First-principles data

PET-OMAD-S (machine-learned potential) gives ordered PtAs$_{0.5}$P$_{1.5}$ (P2$_{1}$, monoclinic) a volume of 16.0 Å³/atom. SOGGA gives CdGa$_{3}$Sc$_{2}$ (P3m1, trigonal) an energy of formation of -0.54 eV/atom. PBEsol gives VRuF6 (R-3) a transverse speed of sound in a polycrystal of 2.758 km/s and an elastic Debye temperature of 390.3 K. PBE0 gives PbHg2ZnTe2S2 (Pmm2) a computed band gap of 1.30 eV. PET-MAD-S 1.6 (machine-learned potential) gives GePd$_{3}$Si$_{2}$ (P4/mmm, tetragonal) a lowest optical phonon at the zone centre (negative if imaginary) of 18.56 cm⁻¹. r2SCAN+D3(BJ) gives C$_{4}$N$_{6}$ (Cmce, orthorhombic) (at 2 gigapascals) (remark: without LO-TO splitting) a top optical phonon of 2354 cm-1. HSE06 predicts that ordered In$_{0.75}$Al$_{0.25}$Sb$_{0.75}$As$_{0.25}$ (Cm, monoclinic) has an energy of formation of -0.27 eV/atom. Stillinger-Weber (force field) predicts that Cd$_{4}$Se$_{5}$TeZn$_{2}$ (P3m1, trigonal) (at 0.5 gigapascals) has a volume of 26.6 Å³/atom. PBEsol gives AgAuTa$_{10}$ (C2/m, monoclinic) a bulk modulus of 207 GPa. In experiments on unstrained Fe3Al (Fm-3m), the saturation moment per atom is 1.3 μB. PBEsol predicts that Fe3Al (Fm-3m) (+2% biaxial strain in the (001) plane) has a net moment of 1.47 μB/atom. r2SCAN+D3(BJ)+SOC gives ordered In$_{0.25}$Ga$_{0.75}$As$_{0.25}$Sb$_{0.75}$ (R3m, rhombohedral) (-3% isotropic strain within the (0001) plane) a density of states within about 0.2 eV of the Fermi level of 0.031 states/eV per atom. In the lab, Zn (phase not stated) shows a band gap of 0 eV (a metal, no gap). HSE06 predicts that Zn (C2/m, monoclinic) has a computed band gap of 0.00 eV. HSE06+D3(BJ) gives Nb$_{2}$Se$_{6}$Sn (P$\bar{3}$m1, trigonal) an energy of formation of -0.71 eV/atom. HSE06 predicts that Al$_{3}$VZr$_{2}$ (R$\bar{3}$m, rhombohedral) (+1.2% uniaxial strain parallel to [0001]) has a net moment of 0.30 μB/atom. r2SCAN predicts that Cd$_{3}$Pb$_{2}$STe$_{4}$ (R3m, rhombohedral) has a volume of 37.1 Å³/atom. LDA gives ordered Cs$_{0.25}$Rb$_{0.5}$K$_{0.25}$H (P4/mmm, tetragonal) an energy of formation of -0.27 eV/atom.